Calculated properties

Ba2SbBr in R-3m | r²SCAN+rVV10 | bulk elastic modulus 24 GPa
Sr2PI in R-3m | r²SCAN+rVV10 | bulk elastic modulus 33 GPa
vacancy-ordered double perovskite Rb2TiBr6 | r²SCAN+rVV10 | bulk elastic modulus 18 GPa
vacancy-ordered double perovskite Rb2ZrCl6 | r²SCAN+rVV10 | bulk elastic modulus 18 GPa
LaRh5Si2 in I4/mmm | DFT-r2SCAN | bulk elastic modulus 174 GPa